DFT results

We ran r²SCAN on a (0001)-oriented InGeTe3 surface (space group P-31m) and found that its surface energy is 0.04 J/m^2.